Computed values

a Ga dangling bond (backed by two As and one O) near the interface of Al2O3 on cation-terminated In0.5Ga0.5As(001), 0.5 Å into the In0.5Ga0.5As from interface 1, the upper cation-terminated (001) face of In0.5Ga0.5As against Al2O3, total charge 0, reaction: among the atoms of Ga-H + HCl, a step that breaks Cl-H and forms In-Cl, Al-O and H-H by r2SCAN+rVV10 (remark: one path at one site in one model; a more direct path may be much lower; the H2 is bound to the site; the products have a lower arrangement; not checked against measurements) → backward barrier 0.06 eV
the gas-phase oxidative addition Rh(acac)(cod) + SiH2Cl2 → Rh(SiH2Cl)(acac)(cod)Cl, acac: acetylacetonate, cod: 1,5-cyclooctadiene by ωB97M-V//ωB97X-D3(BJ) → Eckart tunneling correction factor for the highest transition state at 100 °C 1, Eckart tunneling correction factor for the highest transition state at 200 °C 1, Eckart tunneling correction factor for the highest transition state at 300 °C 1, Eckart tunneling correction factor for the highest transition state at 400 °C 1
NiSi in Pnma, free-standing 3 nm thick (010) film, 18 atomic layers, with 3.5 N atoms/nm² adsorbed in an ordered layer on the top face, 300 K, current along [100], by projection on atomic spheres by r²SCAN → ballistic conductance projected onto layer 18 from the top (Ni + Si), normalized to the total 7.6 %
decomposition of *CC(O)O to *CO2 and *C on O-modified Ru(10-15) (O adatom coverage 14.8 nm⁻²), in-plane cell area 1.35 nm² by r2SCAN+rVV10//rev-vdW-DF2 (remark: the same calculation in rev-vdW-DF2 missed its lab check on clean surfaces' barriers; the layer rearranges into a higher form than its reference, and a lower one may exist; the search may have missed a lower arrangement of the layer; it binds differently on the clean surface) → difference in gas-referenced transition-state energy between the covered and clean surfaces (covered − clean) 3.37 eV
bare iridium (111) substrate, band of the rock of CH3 bonded to N (the highest in wavenumber of 3 such; one mode per cell) at the reacting site before the step NMe2* + H* → HNMe2 (earlier: HNMe2 dissociates at a bond to H), in-plane cell area of 1.0 nm² by r2SCAN+rVV10 (remark: not checked against measurements) → IR intensity per cell with the field normal to the surface 1.4 km/mol
reaction Mo((CH3)3CN)2* → Mo((CH3)3CN)* + (CH3)3CN* on Mo/N-terminated β-Mo2N(001) by harmonic transition-state theory on RPBE//rev-vdW-DF2 (remark: the program warned about an electronic state) → lg(k_fwd/s⁻¹) at 200 °C -5.7, lg(k_fwd/s⁻¹) at 300 °C -2.4, lg(k_fwd/s⁻¹) at 400 °C -0.1, base-10 logarithm of the per-site reverse rate constant in s⁻¹ at 300 °C and unit coverages 8.8
an O vacancy with added 2 H near the interface of amorphous Al2O3 on bixbyite In2O3(001), 0.1 Å into the amorphous Al2O3 from interface 1 by HSE (remark: one site in one model; includes a wider rearrangement of the stack; not checked against measurements) → EB (positive = exothermic binding) from 2 atomic H, same charge 0 on both sides of the reaction 3.00 eV
diamond cubic Si in Fd-3m, S on Si's site next to Sn on Si's site, charge +1, spin 1/2, about C3v symmetry, nucleus: Si with 4 Si at 2.35 to 2.37 Å, 3.76 Å from the atom with the most spin, mean of 6 alike by r2SCAN on HSE06 geometries (remark: probably depends on the cell's size) → spin-up minus spin-down electron count in the atom's Voronoi cell 0.012 electrons